Calculated properties

1. diamond (C), -1.5% [110] uniaxial strain, lateral dimensions fixed: AIREBO (force field) total energy per atom referenced to zero strain 5.608 meV per atom, applied uniaxial stress (σ > 0 for tension) -21.61 GPa
2. Mg₅Ag (R32), at the lattice parameters of Mg₅In: r2SCAN out-of-plane (c-axis) ρλ product 12.11 10⁻¹⁶ Ω m²